Computed values

We ran r2SCAN+rVV10 on LiBa2Bi3 (No. 11) and found that its volume per atom is 37.1 A^3/atom.
We ran r2SCAN, from the Fermi surface on Hf3Sb (No. 82) and found that its average Drude plasma frequency is 1.44 eV.
We ran rev-vdW-DF2 on SnP2Se6 (No. 146) and found that its volume per atom is 25.8 A^3/atom.
We ran HSE06 on ZnPtF6 (No. 148) and found that its computed lowest direct bandgap is 4.37 eV.